DFT results

Within rev-vdW-DF2, the reaction RuCl₂(CO)₃* + H* → RuCl(CO)₃* + HCl* on Ru(0001) precovered with 9.8 H per nm² (supercell area of 1.02 nm²) (remark: the barrier may be too high, as the path starts above the reactants' lowest state; the barrier may be too low, as DFT didn't follow the whole path; DFT didn't follow the whole path) is found to have a d_TS(Ru-Cl), breaking bond of 2.62 Å, a forming Cl-H bond distance at the TS of 1.47 Å, an imaginary frequency of the transition state (magnitude, rigid slab) of 76 1/cm, a transition-state net Bader charge of the adsorbate of -0.55 e and a ΔZPE‡ (forward) of -0.07 eV.